According to LAK on r2SCAN geometries, a Zn atom (bonded to 4 O; 3.05 Å from the defect) at interstitial H (charge -1; as a hydroxyl; nearest metals Zn at 2.4 Å, Zn at 2.5 Å, Zn at 2.7 Å, Zn at 2.8 Å and In at 2.8 Å) in indium zinc oxide (amorphous, 1 In per 5 Zn) (remark: such values missed their lab check; a learned potential made the glass; it may ionize in a larger cell; metals trap two of the electrons, and in HSE06 such forms are almost never as stable as charge +1; includes a lasting rearrangement of the glass) has a quadrupole coupling C_Q of ⁶⁷Zn of -27.9 MHz.
At the LAK on r2SCAN geometries level, a Zn atom (bonded to 4 O at 1.95 to 1.98 Å) in amorphous 5:1:6 indium-gallium-zinc oxide (defect-free, quenched sample 6) (remark: such values missed their lab check; a learned potential made the glass) shows a quadrupole coupling C_Q of ⁶⁷Zn of 8.2 MHz.
According to LAK on r2SCAN geometries, a Zn atom (bonded to 4 O; 3.44 Å from the defect) at an O vacancy (charge +2; the missing O was bonded to 1 In and 3 Zn; nearest metals Zn at 2.1 Å, Zn at 2.1 Å, In at 2.5 Å, Zn at 2.8 Å and In at 3.3 Å) in indium zinc oxide (amorphous, 1 In per 3 Zn) (remark: such values missed their lab check; a learned potential made the glass) has a quadrupole coupling C_Q of ⁶⁷Zn of -21.4 MHz.
At the r2SCAN with semicore states level, a Zn atom (bonded to 4 O at 1.92 to 2.07 Å) in indium zinc oxide (amorphous, 2 In per 1 Zn) (defect-free, quenched sample 3) (remark: such values missed their lab check; a learned potential made the glass) shows a quadrupole coupling C_Q of ⁶⁷Zn of 21.5 MHz.
At the LAK on r2SCAN geometries level, a Zn atom (bonded to 3 O; to 4 O without the defect; 3.03 Å from the defect) at an O vacancy holding one H (charge -1; as H on metal; the missing O was bonded to 2 Ga and 1 Zn; nearest metals Zn at 1.7 Å, Ga at 1.9 Å, Zn at 2.5 Å, Zn at 3.0 Å and Ga at 3.1 Å) in gallium zinc oxide (amorphous, 1 Ga per 1 Zn) (remark: such values missed their lab check; a learned potential made the glass; metals trap two of the electrons; includes a lasting rearrangement of the glass) shows a quadrupole coupling C_Q of ⁶⁷Zn of 48.3 MHz.
At the r²SCAN level, a Zn atom (bonded to 3 O and 1 H; to 4 O without the defect; 1.66 Å from the defect) at an O vacancy holding two H (charge 0; as two H on metals; the missing O was bonded to 2 Ga and 2 Zn; nearest metals Zn at 1.9 Å, Ga at 2.0 Å, Ga at 2.1 Å, Zn at 2.4 Å and Zn at 3.4 Å) in amorphous 1:3:2 indium-gallium-zinc oxide (remark: such values missed their lab check; a learned potential made the glass) shows a quadrupole coupling C_Q of ⁶⁷Zn of -17.3 MHz and a field-gradient asymmetry η of 0.49.
According to r2SCAN with semicore states, a Zn atom (bonded to 4 O at 1.93 to 2.15 Å) in amorphous Ga-Zn oxide (Ga:Zn = 1:5) (defect-free, quenched sample 4) (remark: such values missed their lab check; a learned potential made the glass) has a quadrupole coupling C_Q of ⁶⁷Zn of -20.8 MHz.
At the LAK on r2SCAN geometries level, a Zn atom (bonded to 4 O; 3.74 Å from the defect) at an O vacancy holding one H (charge -1; as H on metal; the missing O was bonded to 1 In and 2 Zn; nearest metals Zn at 1.7 Å, Zn at 1.9 Å, In at 2.1 Å, Zn at 3.3 Å and Zn at 3.5 Å) in indium zinc oxide (amorphous, 1 In per 1 Zn) (remark: such values missed their lab check; a learned potential made the glass; it may ionize in a larger cell; metals trap two of the electrons, and in HSE06 such forms are almost never as stable as charge +1) shows a quadrupole coupling C_Q of ⁶⁷Zn of 26.6 MHz.
At the r²SCAN level, a Zn atom (neighbours O at 1.91, 1.92, 2.11 and 2.13 Å; nearest metal Ga at 2.88 Å; 3.93 Å from the defect) at an O vacancy (charge +2; the missing O was bonded to 1 In, 1 Ga and 2 Zn; nearest metals Zn at 2.2 Å, Ga at 2.3 Å, Zn at 2.4 Å, In at 2.6 Å and Zn at 3.4 Å) in amorphous In-Ga-Zn oxide (In:Ga:Zn = 2:1:3) (remark: such values missed their lab check; a learned potential made the glass) shows a quadrupole coupling C_Q of ⁶⁷Zn of 31.7 MHz and a field-gradient asymmetry η of 0.57.
According to r2SCAN with semicore states, a Zn atom (bonded to 4 O at 1.94 to 2.03 Å) in gallium zinc oxide (amorphous, 2 Ga per 1 Zn) (defect-free, quenched sample 3) (remark: such values missed their lab check; a learned potential made the glass) has a quadrupole coupling C_Q of ⁶⁷Zn of -19.9 MHz.
According to HSE06 on r2SCAN geometries, a Zn atom (bonded to 4 O and 1 H; to 4 O without the defect; 1.89 Å from the defect) at an O vacancy with one H 2.1 Å away (charge -1; as H on metal; the missing O was bonded to 1 Ga and 2 Zn; the metals nearest to the vacant site are Ga at 1.5 Å, Zn at 1.6 Å, Zn at 1.9 Å, Ga at 3.3 Å and Zn at 3.4 Å) in amorphous 1:1:4 indium-gallium-zinc oxide (remark: such values missed their lab check; a learned potential made the glass; it may ionize in a larger cell; metals trap two of the electrons, and in HSE06 such forms are almost never as stable as charge +1) has a quadrupole coupling C_Q of ⁶⁷Zn of 18.4 MHz.
At the r²SCAN level, a Zn atom (bonded to 4 O; 3.01 Å from the defect) at interstitial H (charge -1; as H on metal; nearest metals Zn at 1.6 Å, Ga at 2.9 Å, Zn at 3.0 Å, Zn at 3.2 Å and Ga at 3.4 Å) in gallium zinc oxide (amorphous, 1 Ga per 2 Zn) (remark: such values missed their lab check; a learned potential made the glass; usually not the lowest form at this charge; the sign means little, as η is near 1) shows a quadrupole coupling C_Q of ⁶⁷Zn of -23.9 MHz and a field-gradient asymmetry η of 0.90.